DFT results

PBE+D3(BJ) gives a (100) slab of CsCNS (about 8 Å thick) a VBM depth below vacuum of 5.38 eV.
GGA-PBE predicts that the (100) surface of cementite (Fe3C) [Pnma] (7.5 Å film) has a total magnetic moment per atom of 1.56 μB per atom.
GGA-PBE gives a (10-10) slab of PbPt (about 11 Å thick, with Sb for the outermost Pb) a workfunction of 4.72 eV.
r²SCAN gives a (111)-oriented L12-ordered PtFe3 surface (8.6 Å film) (remark: doubtful: it includes the strain energy of another functional's geometry) a γ_surf of 2.09 J/m2.